First-principles data

* Ca2Cu2In (P4/mbm): PBE formation energy -0.24 eV per atom
* Ba2Ca2Sb2O (I4/mmm): r2SCAN+rVV10 volume 30.0 Å³ per atom
* W3OsC3 (P3m1): r2SCAN+rVV10 formation energy -0.09 eV per atom
* rubidium nickel oxide (Rb2NiO3) (No. 15): r2SCAN+U formation energy -1.16 eV per atom
* rubidium gadolinium fluoride (Rb3GdF6) (No. 164): r2SCAN+rVV10 (remark: the magnetic order is undecided) largest atomic moment 6.83 μB, magnetisation 0.43 T, lead of parallel spins over the best other order 0.0 meV per magnetic atom
* cerium nickel silicide (CeNi2Si2) (No. 139): r2SCAN magnetic moment 0.10 μB per atom
* barium beryllium nitride (BaBe2N2) (No. 140): r2SCANh magnetic moment 0.00 μB per atom
* rubidium cobalt chromium fluoride (RbCoCrF6) (No. 216), transition: Curie: r2SCAN linear response mean-field Curie temperature by linear response 148 K, Curie-Weiss temperature by linear response 148 K, magnon bandwidth by linear response 52 meV, spin-wave stiffness by linear response 62 meV Å²
* potassium rhenium chloride (KReCl6) (No. 84): r2SCAN formation energy -1.17 eV per atom
* lanthanum lutetium fluoride (LaLuF6) (No. 11): r2SCAN magnetic moment 0.00 μB per atom
* UGeAs (P4/nmm): r2SCAN largest atomic moment 1.91 μB, magnetisation 0.00 T, size of the spin polarisation at Fermi level 0.0 %, lead of parallel spins over the best other order -29 meV per magnetic atom
* YBS3 (No. 33): HSE06 calculated least direct gap 3.36 eV
* barium tantalum molybdenum oxide (Ba2TaMoO6) (No. 131): r2SCAN formation energy -2.96 eV per atom
* lithium lutetium oxide (LiLuO2) (No. 141): r2SCAN+rVV10 formation energy -3.22 eV per atom
* lithium indium oxide (Li3InO3) (No. 163): r2SCAN density 4.34 g/cm³, energy above competing phases 18 meV/atom, cohesive energy 4.18 eV/atom; vs experimental value: Li3InO3 (P-3c1): density 4.4 g/cm³ (single crystal, X-ray density, X-ray diffraction)
* strontium technetium nitride (SrTcN3) (No. 15): r2SCAN volume 16.6 Å³ per atom
* titanium chloride (TiCl3) (No. 15): r2SCAN+U+rVV10 calculated least direct gap 1.74 eV
* TiFe3 (Fm-3m): r2SCAN largest atomic moment 2.70 μB, magnetisation 1.27 T, size of the spin polarisation at Fermi level 50 %
* SrP2O6 (Cc): DD-r2SCANH with spin-orbit coupling excess of the least direct gap over the band gap by DD-r2SCANH 0.06 eV
* neptunium vanadium boride (NpVB4) (No. 55): r2SCAN volume 10.2 Å³ per atom
* lithium magnesium niobium oxide (Li3MgNbO5) (No. 2): r2SCAN+U volume 9.3 Å³ per atom
* LiGdO2 (P21/c): PBE density 6.94 g/cm³, energy above competing phases 20 meV/atom, cohesive energy 5.72 eV/atom
* cesium nickel iodide (Cs2NiI4) (No. 139), transition: Néel: r2SCAN+U fit to orders mean-field Néel temperature by the fit to orders 439 K, Curie-Weiss temperature by the fit to orders -506 K, magnon bandwidth by the fit to orders 113 meV, magnon speed by the fit to orders 69.5 km/s
* La-Au-In-Bi compound La2Au2InBi (No. 26): PBE magnetic moment 0.00 μB per atom